{"formula": "RuLa4Sb", "sg": "P21/m", "xc": "r²SCAN", "unsigned quadrupole coupling constant (QCC) of Sb [MHz]": 65.3, "highest NQR transition frequency for Sb [MHz]": 19.3}
{"formula": "In3HgK", "sg": "I4mm", "xc": "r²SCAN", "unsigned quadrupole coupling constant (QCC) of Hg [MHz]": 156, "highest NQR transition frequency for Hg [MHz]": 77.8}
{"formula": "FeRhIr", "sg": "P3m1", "xc": "r²SCAN", "unsigned quadrupole coupling constant (QCC) of Ir [MHz]": 59.7, "highest NQR transition frequency for Ir [MHz]": 29.8}
{"formula": "In2Ir4Mg2B", "sg": "I4/mmm", "xc": "r²SCAN", "unsigned quadrupole coupling constant (QCC) of Ir [MHz]": 479, "highest NQR transition frequency for Ir [MHz]": 254}
{"formula": "AuCsBr2Cl6", "sg": "P1", "xc": "r2SCAN+rVV10", "unsigned quadrupole coupling constant (QCC) of Au [MHz]": 29.5, "highest NQR transition frequency for Au [MHz]": 15.8}
{"formula": "Ir3AuBi8", "sg": "R-3", "xc": "r2SCAN+rVV10", "unsigned quadrupole coupling constant (QCC) of Au [MHz]": 201, "highest NQR transition frequency for Au [MHz]": 101}
{"formula": "Ga6IrSr2", "sg": "P-3m1", "xc": "r²SCAN", "unsigned quadrupole coupling constant (QCC) of Ir [MHz]": 151, "highest NQR transition frequency for Ir [MHz]": 75.4}
{"formula": "InAuPd2Sc4", "sg": "R-3m", "xc": "r²SCAN", "unsigned quadrupole coupling constant (QCC) of Au [MHz]": 84.1, "highest NQR transition frequency for Au [MHz]": 42.0}
{"formula": "HgCsSbTe3", "sg": "Cmc21", "xc": "r2SCAN+rVV10", "unsigned quadrupole coupling constant (QCC) of Hg [MHz]": 119, "highest NQR transition frequency for Hg [MHz]": 62.5}
{"formula": "Al2Ir2CoHf2Mg", "sg": "P-4m2", "xc": "r²SCAN", "unsigned quadrupole coupling constant (QCC) of Hf [MHz]": 678, "highest NQR transition frequency for Hf [MHz]": 137}
{"formula": "In2IrSr6", "sg": "P21/c", "xc": "r²SCAN", "unsigned quadrupole coupling constant (QCC) of In [MHz]": 87.7}
{"formula": "Pt4HfScGe2", "sg": "Amm2", "xc": "r²SCAN", "unsigned quadrupole coupling constant (QCC) of Hf [MHz]": 913, "highest NQR transition frequency for Hf [MHz]": 193}
{"formula": "ZnIrSr", "sg": "Imma", "xc": "r²SCAN", "unsigned quadrupole coupling constant (QCC) of Ir [MHz]": 507, "highest NQR transition frequency for Ir [MHz]": 254}
{"formula": "SnAu2Ca", "sg": "P63/mmc", "xc": "r²SCAN", "unsigned quadrupole coupling constant (QCC) of Au [MHz]": 32.4, "highest NQR transition frequency for Au [MHz]": 16.2}
{"formula": "La2N", "sg": "P-3m1", "xc": "r2SCAN+rVV10", "unsigned quadrupole coupling constant (QCC) of N [MHz]": 0.125, "highest NQR transition frequency for N [MHz]": 0.123}
{"formula": "ZnAuCa", "sg": "Pnma", "xc": "r²SCAN", "unsigned quadrupole coupling constant (QCC) of Au [MHz]": 209, "highest NQR transition frequency for Au [MHz]": 105}
{"formula": "ZnCaBa2", "sg": "P4/mmm", "xc": "r²SCAN", "unsigned quadrupole coupling constant (QCC) of Ca [MHz]": 0.118, "highest NQR transition frequency for Ca [MHz]": 0.025, "main component V_zz of the EFG tensor at Zn [×10²¹ V/m²]": 1.00, "quadrupole asymmetry parameter for zinc": 0.00, "unsigned quadrupole coupling constant (QCC) of Zn [MHz]": 2.96, "highest NQR transition frequency for Zn [MHz]": 0.888}
{"formula": "CdOsK2H6", "sg": "P-3m1", "xc": "r²SCAN", "unsigned quadrupole coupling constant (QCC) of Os [MHz]": 385, "highest NQR transition frequency for Os [MHz]": 193}
{"formula": "AuCuSeS3", "sg": "P21/m", "xc": "r²SCAN", "unsigned quadrupole coupling constant (QCC) of Au [MHz]": 293, "highest NQR transition frequency for Au [MHz]": 147}
{"formula": "ScMg2Au", "sg": "P4mm", "xc": "r²SCAN", "unsigned quadrupole coupling constant (QCC) of Au [MHz]": 123, "highest NQR transition frequency for Au [MHz]": 61.4}
{"formula": "Ir2CoTe6", "sg": "C2/m", "xc": "r²SCAN", "unsigned quadrupole coupling constant (QCC) of Ir [MHz]": 186, "highest NQR transition frequency for Ir [MHz]": 106}
{"formula": "Au2MgBa8", "sg": "C2/m", "xc": "r²SCAN", "unsigned quadrupole coupling constant (QCC) of Au [MHz]": 249, "highest NQR transition frequency for Au [MHz]": 125}
{"formula": "IrMgF6", "sg": "R-3", "xc": "r²SCAN", "unsigned quadrupole coupling constant (QCC) of Ir [MHz]": 896, "highest NQR transition frequency for Ir [MHz]": 448}
{"formula": "AuCuSe2", "sg": "C2/m", "xc": "r2SCAN+rVV10", "unsigned quadrupole coupling constant (QCC) of Au [MHz]": 546, "highest NQR transition frequency for Au [MHz]": 273}
{"formula": "In3Au2IrYGd2", "sg": "Amm2", "xc": "r²SCAN", "unsigned quadrupole coupling constant (QCC) of Au [MHz]": 368, "highest NQR transition frequency for Au [MHz]": 185}
{"formula": "BaIrGeBi", "sg": "P4/nmm", "xc": "r2SCAN+rVV10", "unsigned quadrupole coupling constant (QCC) of Ir [MHz]": 141, "highest NQR transition frequency for Ir [MHz]": 70.5}
{"formula": "ZnIrSc", "sg": "Cmcm", "xc": "r²SCAN", "unsigned quadrupole coupling constant (QCC) of Ir [MHz]": 348, "highest NQR transition frequency for Ir [MHz]": 186}
{"formula": "KAuI2", "sg": "R-3m", "xc": "r2SCAN+rVV10", "unsigned quadrupole coupling constant (QCC) of Au [MHz]": 505, "highest NQR transition frequency for Au [MHz]": 252}
{"formula": "Ir4HfSc3", "sg": "I4/mmm", "xc": "r²SCAN", "unsigned quadrupole coupling constant (QCC) of Ir [MHz]": 124, "highest NQR transition frequency for Ir [MHz]": 62.4}
{"formula": "Ba12IrAu6", "sg": "R-3", "xc": "r²SCAN", "unsigned quadrupole coupling constant (QCC) of Au [MHz]": 180, "highest NQR transition frequency for Au [MHz]": 98.8}
{"formula": "AuCsS2", "sg": "P4/mbm", "xc": "r2SCAN+rVV10", "unsigned quadrupole coupling constant (QCC) of Au [MHz]": 284, "highest NQR transition frequency for Au [MHz]": 150}
{"formula": "InZnAu2Ba", "sg": "I-4m2", "xc": "r²SCAN", "unsigned quadrupole coupling constant (QCC) of Au [MHz]": 179, "highest NQR transition frequency for Au [MHz]": 97.1}